DFT results

According to r2SCAN meta-GGA, BiGaRuO6 (space group P42nm) has a largest magnetic moment from the spin density integrated over an atomic sphere of 1.15 μ_B and an energy change from the most favourable altermagnetic order to the most favourable competing order of -18 meV per magnetic atom.